Computed values

DFT-r2SCAN gives As in dilute solid solution in Ti8CN4 (P-4m2) a heat of solution of arsenic on the titanium sublattice of 2.28 eV, an E_sol(As_Ti) at the solubility limit of 4.53 eV and a volume change per As atom substituting for Ti of 5.4 Å3.